{"formula": "CoNi3Cu2", "sg": "P3m1", "case": "(11-20) surface, 3.7 Å film", "xc": "r²SCAN+rVV10", "calculated band gap [eV]": 0.00}
{"formula": "chalcopyrite AlLiTe2", "case": "(110)-oriented surface, thickness t = 20.2 Å", "xc": "LDA", "calculated band gap [eV]": 2.12}
{"formula": "InSr3O", "sg": "P63/mmc, hexagonal", "case": "(11-20)-oriented surface, thickness t = 10.9 Å", "xc": "WC", "calculated band gap [eV]": 0.00}
{"formula": "CoMoNb2", "sg": "P4/mmm, tetragonal", "case": "(110)-oriented surface, thickness t = 6.7 Å", "xc": "r2SCAN", "calculated band gap [eV]": 0.00}
{"formula": "YScPt2Ag2", "sg": "Pm", "xc": "r²SCAN+D3(BJ)+SOC", "calculated band gap [eV]": 0.00}
{"formula": "Cs2TlSb", "sg": "Imm2", "case": "(010) surface, 9.4 Å film", "xc": "HSE06", "calculated band gap [eV]": 0.33}
{"formula": "Au4Pd3Y", "sg": "Immm, orthorhombic", "case": "(100)-oriented surface, thickness t = 7.9 Å", "xc": "HSE06", "calculated band gap [eV]": 0.00}
{"formula": "PtAuAg2", "sg": "R-3m", "xc": "TM", "calculated band gap [eV]": 0.00}
{"formula": "Ag5IrSc6", "sg": "Cmmm, orthorhombic", "case": "(010)-oriented surface, thickness t = 7.1 Å", "xc": "HSE06", "calculated band gap [eV]": 0.00}
{"formula": "Rh7V3", "sg": "C2/m, monoclinic", "case": "(100)-oriented surface, thickness t = 13.3 Å", "xc": "HSE06", "calculated band gap [eV]": 0.00}
{"formula": "Pt3Rh", "sg": "I4/mmm, tetragonal", "xc": "HSE12s", "calculated band gap [eV]": 0.00}
{"formula": "In2PdPtBa", "sg": "P4/nmm, tetragonal", "xc": "WC", "calculated band gap [eV]": 0.00}